Relaxed structures from a DFT study of the gas-phase ligand exchange Rh(C2H4)2(acac) + SiH3N(CH3)2 → Rh(N(CH3)2)(C2H4)2 + SiH3OC(CH3)(CHC(CH3)(O)); acac: acetylacetonate

They can include metastable forms and fragments. Learned potentials proposed many of the starting structures.

A free molecule (6 C, 14 H, 1 N and 1 Rh atoms, singlet), relaxed in ωB97X-D3(BJ):
22
pbc="F F F"
Rh -0.279 0.391 -0.404
C -2.276 0.564 -1.137
H -2.764 -0.408 -1.271
H -2.822 1.262 -0.49
C -1.383 1.046 -2.101
H -1.141 0.459 -2.993
H -1.216 2.127 -2.204
C -0.71 -1.573 0.141
H -0.159 -1.839 1.049
H -1.781 -1.792 0.182
C -0.034 -1.528 -1.104
H -0.593 -1.703 -2.032
H 1.03 -1.778 -1.169
C 2.147 -0.512 1.27
H 1.751 -0.952 2.211
H 2.308 -1.329 0.55
H 3.14 -0.084 1.507
N 1.28 0.492 0.709
C 0.955 1.551 1.64
H 0.093 2.141 1.245
H 1.78 2.281 1.753
H 0.674 1.185 2.649

The products' complex (11 C, 24 H, 1 N, 2 O, 1 Rh and 1 Si atoms, singlet), relaxed in ωB97X-D3(BJ):
40
pbc="F F F"
Rh -1.003 -1.437 -0.82
C -2.124 -2.183 -2.468
H -2.854 -2.934 -2.147
H -1.411 -2.523 -3.226
C -2.401 -0.826 -2.307
H -3.337 -0.497 -1.845
H -1.907 -0.078 -2.933
C -2.641 -1.762 0.528
H -3.595 -1.654 0.003
H -2.498 -1.083 1.375
C -1.91 -2.94 0.424
H -2.27 -3.775 -0.183
H -1.18 -3.209 1.193
C -1.273 3.312 -0.032
H -1.082 4.353 0.26
H -2.054 2.88 0.612
H -1.651 3.286 -1.066
C -0.039 2.456 0.042
O -0.216 1.211 -0.146
C 1.217 3.018 0.332
H 1.295 4.093 0.49
C 2.328 2.209 0.587
C 3.607 2.79 1.122
H 3.53 3.868 1.31
H 4.412 2.597 0.396
H 3.876 2.267 2.053
O 2.334 0.936 0.422
C 0.276 -0.708 1.89
H -0.36 0.184 1.864
H -0.256 -1.502 2.442
H 1.198 -0.465 2.448
N 0.597 -1.15 0.535
C 1.436 -2.353 0.608
H 1.624 -2.753 -0.396
H 0.94 -3.133 1.208
H 2.41 -2.122 1.077
Si 1.217 0.072 -0.751
H 0.105 -0.691 -1.842
H 1.376 1.11 -1.835
H 2.287 -0.863 -1.224

An intermediate (11 C, 24 H, 1 N, 2 O, 1 Rh and 1 Si atoms, singlet), relaxed in ωB97X-D3(BJ):
40
pbc="F F F"
Rh -0.664 -1.355 0.105
C -2.666 -1.121 -0.58
H -2.761 -0.056 -0.815
H -3.381 -1.496 0.158
C -2.002 -1.987 -1.441
H -2.196 -3.063 -1.392
H -1.591 -1.641 -2.393
C -1.324 -2.894 1.349
H -2.373 -3.147 1.167
H -1.095 -2.648 2.389
C -0.331 -3.382 0.483
H 0.695 -3.51 0.839
H -0.594 -4.022 -0.364
C 0.352 4.918 -0.201
H 0.242 5.361 -1.199
H 1.319 5.219 0.233
H -0.436 5.303 0.464
C 0.28 3.412 -0.219
O 0.327 2.854 0.917
C 0.157 2.741 -1.461
H 0.214 3.344 -2.367
C -0.157 1.387 -1.597
C -0.373 0.792 -2.964
H 0.213 -0.135 -3.051
H -0.085 1.486 -3.764
H -1.436 0.532 -3.086
O -0.303 0.622 -0.583
C 2.292 -1.255 0.434
H 2.432 -2.349 0.432
H 3.194 -0.792 0.876
H 2.212 -0.908 -0.605
N 1.094 -0.87 1.185
C 1.189 -1.367 2.559
H 2.132 -1.032 3.024
H 0.356 -0.963 3.153
H 1.161 -2.468 2.606
Si 0.855 1.043 1.237
H 1.668 1.35 2.466
H -0.506 0.832 1.84
H 1.887 1.263 0.166
